Calculated properties

## wurtzite GaN (P63mc), S on N's site next to Zn on Ga's site, charge 0, Cs symmetry, local vibrational mode: the highest of 3, mainly a stretch of Ga-S, in a phonon gap
HSE06 at r2SCAN's lattice results
remark: its lab check passed, but had no case like this
harmonic vibrational wavenumber: 414 cm⁻¹

## amorphous GaZnO_x (Ga/Zn = 1/5), O atom (bonded to 4 Zn; 2.91 Å from the defect) at interstitial H (charge +1; as a hydroxyl; nearest metals Zn at 2.5 Å, Zn at 2.6 Å, Zn at 2.6 Å, Zn at 2.7 Å and Zn at 2.7 Å)
HSE06 on r2SCAN geometries results
remark: such values missed their lab check; a learned potential made the glass; includes a lasting rearrangement of the glass
¹⁷O quadrupole coupling C_Q (eQV_zz/h): -2.64 MHz

## amorphous InGaZnO4 with 6.9 OH per nm², band of the O-H stretch of OH bonded to Ga and In (one mode per cell) at the reacting site after the step O-H* + O-SiH2(NEt2)* → (O)2SiH2* + HNEt2 (earlier: SiH2(NEt2)2 binds at O-H and loses NEt2 as HNEt2), 1.2 nm² cell
DFT (PBEsol) results
remark: not checked against measurements; one small patch, and a learned potential made the glass; the product may have lower forms
IR intensity per cell with the field normal to the surface: 13 km/mol

## a-HfO₂ (6.7 OH/nm²), N atom (bonded to H, and to O and 2 Hf of the surface) of intact adsorbed NH, surface coverage 0.84 nm⁻²
r2SCAN ΔSCF on r2SCAN+rVV10 geometries results
remark: not checked against measurements; one small patch, and a learned potential made the glass; a bond of the surface opens
N 1s BE shift from N with 3 bonded H neighbors in NH₃ vapor: -2.14 eV
initial-state N 1s chemical shift referenced to N bonded to 3 H atoms in the free NH₃ molecule: 0.97 eV
screening contribution to the N 1s binding energy shift with respect to N bound to 3 H atoms in gaseous NH₃: -3.11 eV

## the reaction CH2N* → HCN* + H* on Al-terminated Ni2Al3(10-11)
r2SCAN+rVV10//rev-vdW-DF2 results
remark: the same calculation in rev-vdW-DF2 missed its lab check
barrier height from the adsorbed reactant to the transition state: 1.31 eV

## clean cobalt (0001) surface, ordered monolayer of the carboxylic acid C12H24O3 (R-COOH → RCOO* + ½ H2, R = 11-hydroxyundecyl), coverage 3.81 molecules nm⁻², 1 per surface cell
rev-vdW-DF2 results
remark: not checked against measurements; uncertain by about 0.2 μB
FM slab spin moment difference, coated minus uncoated: -0.1 μB per molecule

## amorphous multicomponent oxide with In, Ga and Zn cations in a mole ratio of 1:4:1, H atom (neighbours Ga at 1.57 Å (which has 4 O); nearest O at 2.52 and 2.61 Å) at an O vacancy with one H 2.6 Å away (charge -1; as H on metal; the missing O was bonded to 1 In and 2 Ga; the metals nearest to the vacant site are Ga at 1.4 Å, In at 1.9 Å, Ga at 2.1 Å, Zn at 3.1 Å and Ga at 3.4 Å)
LAK on r2SCAN geometries results
remark: such values missed their lab check, which had only other elements; a learned potential made the glass; metals trap two of the electrons, and in HSE06 such forms are almost never as stable as charge +1
²H quadrupole coupling constant C_Q: 0.072 MHz
electric-field-gradient (EFG) asymmetry η: 0.12

## Cu (fcc) sigma-3 (112)[1-10] symmetric tilt grain boundary containing Ga, solute swapped for a Cu atom 1.1 Å from the plane of the boundary, one per 0.63 nm² of boundary area
DFT (r2SCAN) results
remark: this method missed its lab check
dopant or impurity segregation energy, bulk Cu substitutional site as zero (negative if trapped): -0.03 eV

## reactant adduct in the vapor-phase ligand-exchange step PtH₃F₃ + AlH₃ → PtH₄F₂ + AlH₂F, 2S+1 = 3
ωB97X-D3(BJ) results
d(F–Al) of the additional bond between the reactants: 1.75 angstrom
sum of Hirshfeld charges on the atoms of the first reactant: -0.39 e
summed atomic spin populations Σρ_spin of the reactant 1 fragment: 0.06

## clean bixbyite Y₂O₃(111) surface, surface Y atom (bonded to 5 O, and to Cl of the adsorbate; 1.1 Å below the adsorbate-free surface's top heavy atom; Y-O 2.17 to 2.31 Å, Y-adsorbate Cl 2.74 Å; one of 4 alike) beside reacted HfCl4 (split into Cl3Hf (on O and Y) and Cl (on Y)), surface coverage 0.52 nm⁻²
r2SCAN on r2SCAN+rVV10 geometries results
remark: other products may be lower
Y Bader charge (ground state): 2.16 e
Bader atomic charge q(Y) in the core-hole final state, hole charge counted: 2.48 e
initial-state Y 3d5/2 CLS range over like atoms (max − min): 0.36 eV

## TiN (Fm-3m, no. 225), close-packed step with a square microfacet (A-step) on the Ti termination of the (111) surface, unreconstructed single-layer step, vicinal (113) surface, terrace width 4.3 Å, most stable edge termination in PBEsol at mid-range chemical potentials, lowest-coordinated atom 3-fold N, excess of 1.3 N atoms per period relative to bulk plus terraces
DFT (PBEsol) results
remark: the same calculation in r2SCAN+rVV10 missed its lab check; the unreconstructed terrace may be unstable against steps
ledge energy per edge period with μ at the mean of its pure-element bounds: -683 meV
formation energy per unit length of step edge (chemical potentials centered between the pure-element bounds): -229.4 meV/Å
step formation energy per period in the Ti-rich limit (μ_Ti of pure Ti): 1908 meV
step formation energy per period in the N-rich limit (μ_N of pure N): -3274 meV

## C (Fd-3m), Bi on C's site, neutral, 1 unpaired electron, 1e20 defects/cm³
r2SCAN + T-matrix and Boltzmann transport results
remark: this method missed its lab check; leaves out scattering by the defect's spin or reorientation
κL at 200 K: 359 W/(m·K)
κL at 400 K: 362 W/(m·K)
κL at 600 K: 348 W/(m·K)

## a-Si₂N₂O with 1.7 NH₂/nm², 3.4 OH/nm² and 3.4 NH/nm², F atom (bonded to W; one of 6 alike) of intact adsorbed WF6, surface coverage 0.85 nm⁻²
r2SCAN on r2SCAN+rVV10 geometries results
remark: one small patch, and a learned potential made the glass; the surface is metastable, as it has a lower form; a bond of the surface opens
F Bader charge (ground state): -0.59 e
initial-state F 1s CLS range over like atoms (max − min): 0.65 eV

## (0001) surface of α-Al₂O₃, hydroxylated with 15.3 bridging OH per nm², reaction O-H* + Ti(OEt)4 → O-Ti(OEt)3* + EtOH (first ligand exchange), simulation box cross-sectional area: 1.37 nm2
r2SCAN+rVV10 results
Ti–O interatomic distance for the new bond in the product structure: 1.82 angstrom

## thermal ALD of ZrSi2 on Si-terminated ZrSi2(021) (axes c < a < b) from Zr(CH3)2Cp2, then SiH3N(CH3)2, doses: 10 Pa for 2 s then 100 Pa for 10 s, with 5 s purges
a mean-field microkinetic model on r2SCAN+rVV10//rev-vdW-DF2 (worse than guessing on published processes) results
remark: this model missed its lab check; the model has no sink for the precursor's carbon, so any that stays limits growth; saturation is unsure, as dense layers rebuild the surface; no growth of ZrSi2, with solid Si3N4 favoured; that may be false, as this functional puts deposition too far uphill
net areal density of Si atoms added per cycle at 200 °C: 0.00 atoms/nm²
net areal density of Zr atoms added per cycle at 200 °C: 0.00 atoms/nm²
net areal density of Si atoms added per cycle at 300 °C: 0.00 atoms/nm²
net areal density of Zr atoms added per cycle at 300 °C: 0.00 atoms/nm²
net areal density of Si atoms added per cycle at 400 °C: 0.00 atoms/nm²
net areal density of Zr atoms added per cycle at 400 °C: 0.00 atoms/nm²

## the reaction SiH3N(CH3)2* → SiH2N(CH3)2* + H* on Si-terminated C54-TiSi2(111) precovered with 8.8 Si per nm², 1.36 nm² cell
harmonic transition-state theory on r2SCAN+rVV10//rev-vdW-DF2 results
remark: the same calculation in rev-vdW-DF2 missed its lab check on clean surfaces' barriers
base-10 logarithm of the forward reaction rate constant in s⁻¹ at 200 °C: 5.3
base-10 logarithm of the forward reaction rate constant in s⁻¹ at 300 °C: 6.4
base-10 logarithm of the forward reaction rate constant in s⁻¹ at 400 °C: 7.2
300 °C reverse rate constant per site at unit coverages, log10(k/s⁻¹): 2.6
reactive sticking coefficient at 300 °C (log10): -3.4

## the gas-phase abstraction InCl3 + GeH3 → InCl2 + GeH3Cl
CCSD(T)//ωB97X-D3(BJ) results
remark: the same calculation in ωB97M-V missed its lab check on activation energies; its basis overbinds saddles with such heavy atoms, so the barrier is probably too low
enthalpy barrier at 298 K with respect to the free reactants on the doublet potential energy surface: -2.8 kJ/mol

## vitreous LaAlO₃, reaction Al-O + CH3OH → Al-OCH3 + H-O of one molecule with one Al-O bond, at a representative 1.81 Å Al–O bond, attacked Al coordinated by 4 O, leaving O by 2 Al and 2 La at 94°, 97° and 158° to the bond
r2SCAN on r2SCAN+rVV10 geometries results
remark: barely checked against measurements; a learned potential made the glass; other bonds change too; probably about 0.2 eV too low, to judge by coupled cluster on molecules; the search is unsure in glasses with a metal; the attacked bond doesn't fully break
energy of the transition state with respect to the separated reactants (free molecule and glass): 3.42 eV

## ordered Mg₀.₇₅Cd₀.₂₅Te (P-43m, no. 215), beryllium substituting for magnesium, ordered structure, atoms exchanged with the bulk elements
hybrid DFT (HSE06) results
remark: not checked against measurements
defect formation energy at mid-gap: 1.36 eV
favoured charge state with the Fermi energy at the middle of the band gap: 0.00 e
E_form at the VBM (q = 0): 1.36 eV

## clean GaAs(110), strained by −1.5% in its plane, reaction PH3(g) → PH2* + H* (dissociative adsorption; PH2 goes to the Ga atom and H to the As atom) at two bonded surface atoms (bare Ga and bare As), 1.31 nm² cell
r2SCAN+rVV10 results
interatomic distance of the newly created P-Ga bond in the reaction product: 2.33 angstrom
interatomic distance of the newly created H-As bond in the reaction product: 1.51 angstrom

## Ge(100)-(2×1), with one H on each dimer atom, band of the N-C stretch of CH3 bonded to N (mixed with the N-C stretch of CH2 bonded to C and N; C-C stretch of CH3 bonded to C; the higher in wavenumber of 2 such; 2 modes per cell) at the reacting site after the step Ge-H* + Hf(NEtMe)4 → Ge-Hf(NEtMe)3* + HNEtMe, 1.3 nm² cell
DFT (PBEsol) results
remark: the product may have lower forms
d_avg of the bonds involved in the stretching mode: 1.449 angstrom

## vitreous As₂Se₃, reaction Se-Se + HF → Se-F + H-Se of one molecule with one Se-Se bond, for the bond with the lowest-lying transition state identified
PBE0-D3(BJ) on r2SCAN+rVV10 geometries results
remark: barely checked against measurements; a learned potential made the glass; probably about 0.2 eV too low, to judge by coupled cluster on molecules; the attacked bond doesn't fully break; a higher saddle may lie on the way
barrier to reaction from the molecule's energetically most favourable state beside the bond: 2.13 eV

## atomic Br adsorbed on Si-terminated tetragonal WSi2(112) precovered with 6.4 Br per nm², 1.24 nm² cell
rev-vdW-DF2 results
remark: the surface itself rearranges; the layer rearranges into a higher form than its reference, and a lower one may exist; the layer has a lower arrangement that the search missed
d_min(Br–Si), adsorbate Br to surface Si: 2.23 angstrom

## clean c-TaN(100) with a distorted structure, C atom (bonded to 3 H and C; one of 4 alike) of intact adsorbed SiH3(NiPr2), surface coverage 0.65 nm⁻²
r2SCAN on r2SCAN+rVV10 geometries results
remark: the thin slab distorts; the surface is metastable, as it has a lower form; at best metastable, as a reacted form is lower
C Bader charge (ground state): 0.04 e
initial-state C 1s CLS range over like atoms (max − min): 0.09 eV